DFT results

According to rev-vdW-DF2, SiCl3OCH(CH3)2/Ti5Si3(0001) with mixed Si/Ti termination (remark: the program warned about an electronic state; some starts fell apart, so it may be short-lived) has a longest Si-Cl bond length within the adsorbate of 2.47 Å.